DFT results

RPBE//rev-vdW-DF2 run on the reaction TaCl5* + AlI3* → AlClI3* + TaCl4* on Al-terminated Al3Ta(110) (remark: this method puts whole depositions too far uphill; a bond is so stretched that an adsorbate may be little more than its pieces; the program warned about an electronic state) finished: reaction energy (each species adsorbed separately) = -0.18 eV